First-principles data

Q: What does r²SCAN+rVV10 give for ordered NbWS$_{0.5}$Te$_{3.5}$ (space group P3m1)?
A: The average DOS within approximately ±0.4 eV of the Fermi level is 0.460 states/eV per atom.

Task: estimate the PBEsol result for Bi$_{\mathrm{As}}$ (9-fold site) in SrRh$_6$As$_4$ (space group P-6m2) (1 out of 12).
Answer: average DOS within approximately ±0.4 eV of the Fermi level 0.484 states/eV per atom

Q: What does SCAN give for BaIrRhB2 (space group I-4m2)?
A: The average DOS within approximately ±0.4 eV of the Fermi level is 0.244 states/eV per atom.

Q: What does HSE06+D3 give for Sb2STe2 (space group P2/m)?
A: The unit-cell parameter a is 7.111 Å, the lattice constant b is 4.129 Å, the c is 10.35 Å, the crystal density is 5.908 g/cm³, the mean NN distance is 2.796 Å and the β (conventional cell) is 101.1 deg.